compound; symmetry; system; theory; remark; result
wurtzite AlN; P63mc; Li on Al's site next to Ti on Al's site, charge +1, spin 1, about C1 symmetry, nucleus: Ti with 4 N at 1.84 to 1.94 Å, part of the defect, 5.0 Å from the atom with the most spin; r2SCAN on HSE06 geometries; "transition-metal guests' couplings missed their lab check; the ground state is unsure; in a test radical the isotropic part was over 25% off the all-electron value"; "isotropic part of the ⁴⁷Ti hyperfine tensor -0.43 MHz; dipolar hyperfine constant T for ⁴⁷Ti (A∥ = a_iso + 2T) 0.06 MHz"
rutile TiO2; P42/mnm; Ga on Ti's site next to a vacancy of O, charge +2, spin 1/2, about C1 symmetry, nucleus: Ti with 6 O at 1.80 to 2.18 Å, 2.18 Å from the atom with the most spin; PBEsol on HSE06 geometries; -; "isotropic part of the ⁴⁷Ti hyperfine tensor 1.82 MHz; dipolar hyperfine constant T for ⁴⁷Ti (A∥ = a_iso + 2T) 0.12 MHz; quadrupole coupling constant eQV_zz/h for titanium-47 -17.4 MHz; net spin within the atom's Voronoi cell -0.012 electrons"